Compound; Space group; Case; Theory; Remark; m_e* [m0]
GeHf₂O₆; P3̄m1; -; DFT (PBEsol); -; 0.80
ordered In₀.₅Al₀.₅Sb₀.₂₅P₀.₂₅As₀.₅; P1; P1 ordered phase, 67% dissimilar pairs; r2SCAN+D3(BJ); -; 0.11
elpasolite Cs₂F₆InK; -; applied [110]–[001] shear of +4.5%; DFT-LDA; -; 0.67
YTaO4; P-4m2; -; r2SCAN meta-GGA; doubtful; 0.74
zirconium(IV) selenide; -; two-dimensional (2D) nanosheet; r2SCAN meta-GGA; -; 0.42
AlBiFe₂O₆; R3; +1.5% [0001] uniaxial strain, lateral dimensions fixed; DFT (PBEsol); -; 1.68
AlCdGaTe₄; I4̄; -; LAK; -; 0.57
ordered W₀.₂₅Mo₀.₇₅S₂; P6̄m2; uniaxial strain ∥ [112̄0]: +0.75%; r2SCAN meta-GGA; doubtful; 0.59
glaserite K₁.₅Na₀.₅SO₄; -; pressure: 2.5 GPa; GLLB-SC; -; 0.57
K2SnGeCl6; Pm; +1.5% biaxial strain in the (100) plane, other dimensions held; r2SCAN meta-GGA; -; 1.67
CaCdAsI; Pmm2; at 1 GPa; DFT-LDA; -; 0.21
O₆SnSr₂Ti; Pmm2; pressure: 5 GPa; PW91; -; 0.84
titanium orthosilicate; Cmmm; -; RPBE; -; 0.83
Ga₂H₈Mg; P3̄m1; -; rev-vdW-DF2; -; 0.48
Li₄O₈SeTe; Amm2; -; SCAN; -; 0.72
ordered Sn₁.₅Ge₀.₅SiN₄; Pm; +3% biaxial strain parallel to (001), zero out-of-plane strain; DFT (PBEsol); -; 0.21